clean amorphous InGaZnO4 surface, surface Zn atom (bonded to 2 O, and to C of the adsorbate; 1.4 Å below the adsorbate-free surface's top heavy atom) beside the adsorbed product of the step AlMe2* → AlMe* + Me* (earlier: AlMe3 monomer dissociates at its bond to Me), at a coverage of 0.86/nm²
functional: HSE06 ΔSCF on r2SCAN+rVV10 geometries
remark: its lab check passed, but had no case like this; one small patch, and a learned potential made the glass; the product may have lower forms
XPS chemical shift of Zn 2p3/2 from the substrate component: 0.28 eV

pristine wurtzite ZnO(10-10), surface Zn atom (bonded to 3 O, and to Cl of the adsorbate; level with the adsorbate-free surface's top heavy atom; one of 4 alike) beside the adsorbed product of the step HfCl4 → HfCl3* + Cl*, at a coverage of 0.75/nm²
functional: r2SCAN ΔSCF on r2SCAN+rVV10 geometries
remark: its lab check passed, but had no case like this; the product may have lower forms
XPS chemical shift of Zn 2p3/2 from the substrate component: 0.41 eV
Zn 2p3/2 core-level shift excluding final-state screening, relative to the same line of the substrate: 0.37 eV
final-state (screening) contribution to the Zn 2p3/2 binding energy shift from the substrate line: 0.04 eV